Simulation summary

According to r2SCAN+D4, monoclinic C$_{5}$H$_{5}$FBrN [P2$_{1}$/m] (at p = 3 GPa) has a hole effective mass m$_{h}$* harmonically averaged over directions of 1.831 mₑ. According to GW (G0W0@HSE06), monoclinic BClBrI [P2$_{1}$/m] ((010) plane strained biaxially by +1%) has a calculated minimum direct band gap of 6.818 eV. At the MACE-MPA-0 (machine-learned potential) level, Sc2IrCoGa4 [Amm2] shows a formation enthalpy of -0.65 eV per atom. At the vdW-DF3-opt2 level, orthorhombic Sn$_{3}$CdO$_{4}$ [Amm2] shows a V/N of 17.4 A^3/atom. According to optB88-vdW, triclinic C$_{11}$H$_{20}$N$_{2}$O$_{3}$ [P1] (at p = 4 GPa) (remark: doubtful) has a hole effective mass m$_{h}$* harmonically averaged over directions of 3.574 mₑ. At the PET-OMat-S (machine-learned potential) level, cubic Zr$_{3}$AlC [Pm$\bar{3}$m] ((001) in-plane biaxial strain of +1%, no out-of-plane cell relaxation) shows an energy difference ΔE with respect to the unstrained lattice of 3.555 meV per atom and an average in-plane stress (tensile positive) of 3.017 GPa. According to rVV10, C6F6 [P21/c] has a bulk modulus of 12 GPa. According to MS2, B8 magnesium telluride has a calculated minimum direct band gap of 2.657 eV. Measurements on MgTe (zincblende, F-43m) find a band gap of 3.4 eV (direct, low temperature). According to SevenNet-l3i5 (machine-learned potential), monoclinic Cs$_{2}$HgSe$_{2}$ [C2/m] ((001) in-plane biaxial strain of +2.4%, no out-of-plane cell relaxation) (remark: doubtful) has an energy difference ΔE with respect to the unstrained lattice of 4.395 meV per atom and an average in-plane stress (tensile positive) of 0.597 GPa. At the r²SCAN level, hexagonal Hf$_{3}$Zr$_{3}$PtSb$_{2}$ [P$\bar{6}$2m] shows a calculated density of 10.69 g/cm³, a nearest-neighbor distance averaged over all atoms of 2.851 angstrom, a length of lattice vector a of 7.786 angstrom, a cell parameter along the c axis of 3.693 angstrom and a Pt-site bond length averaged over the 6 nearest neighbours of 2.674 angstrom. At the MS1 level, YScTl2Se4 [P2/m] shows an electron effective mass of 1.03 mₑ. According to HSE06+D3, C2H6Hg [P21/c] (+2.25% shear strain between [001] and [010]) has a calculated minimum direct band gap of 5.343 eV, an energy difference ΔE with respect to the unstrained lattice of 0.082 meV per atom and a σ$_{shear}$ of 0.120 GPa. According to r²SCAN, tetragonal Mn$_{4}$PtPd$_{2}$Ni$_{3}$ [P4mm] has a V/N of 13.5 A^3/atom. At the LDA level, tetragonal PtTeO [P4/nmm] (in the NiTeO lattice) shows a calculated electronic band gap of 0.00 eV. At the GGA-PBEsol level, Y4CSeS [Imma] shows a density of electronic states g(E) within roughly 0.4 eV on either side of the Fermi level of 0.562 states/eV per atom. At the HSE level, SnGeO3 [P-31m] shows an optical absorption threshold at 10 per micron of 2.753 eV, a reflectivity at 589 nm of 17.61 %, a refractive index at 589 nm of 2.446, an imaginary part of the refractive index at 589 nm of 0.000, a refractive index at 193 nm of 2.219 and an imaginary part of the refractive index at 193 nm of 0.940. At the AM05 level, ZrSrSbAsO8 [Cm] shows a calculated electronic band gap of 2.98 eV. At the vdW-DF2 level, tetragonal EuAuTeF [P4/nmm] (remark: doubtful: it relaxed to a cell whose proportions differ from the given one's by over 8%) shows a density of electronic states g(E) within roughly 0.2 eV on either side of the Fermi level of 2.606 states/eV per atom, a spin polarisation of the electronic states near the Fermi level of 96.47 % and a maximum local spin moment of 6.579 Bohr magnetons. At the r²SCAN level, trigonal Co$_{4}$CuIn$_{3}$ [P3m1] shows a calculated density of 8.598 g/cm³, a nearest-neighbor distance averaged over all atoms of 2.571 angstrom, a length of lattice vector a of 2.965 angstrom, a cell parameter along the c axis of 16.33 angstrom and a Co-site bond length averaged over the 12 nearest neighbours of 2.793 angstrom. At the LDA level, TiNiCuAl [P-3m1] (remark: doubtful: it includes the strain energy of another functional's geometry) shows a formation enthalpy of -0.44 eV per atom. According to GGA-PBEsol, tetragonal CrAu$_{6}$In [P4/mmm] (↑↓↑↓ spin stacking of (100) planes) has a density of electronic states g(E) within roughly 0.4 eV on either side of the Fermi level of 0.444 states/eV per atom, a maximum local spin moment of 3.603 Bohr magnetons and an energy difference ΔE relative to the ferromagnetically initialised solution of 17.73 meV per Cr atom. At the MACE-MPA-0+D3(BJ) (machine-learned potential) level, cubic LiZrIrSi [F$\bar{4}$3m] shows a polycrystalline longitudinal elastic wave velocity v$_{l}$ of 6.215 km s⁻¹, a S-wave velocity of the polycrystalline material of 3.128 km s⁻¹ and a Debye characteristic temperature from elastic data of 428.8 K. At the r²SCAN level, tetragonal Y$_{5}$Cu$_{4}$Ga [P4/mmm] shows a density of electronic states g(E) within roughly 0.2 eV on either side of the Fermi level of 0.574 states/eV per atom. According to MACE-MPA-0 (machine-learned potential), CoCu2Al3 [P-3m1] has a lowest optical phonon frequency at Γ (imaginary shown as negative) of 99.69 cm^-1.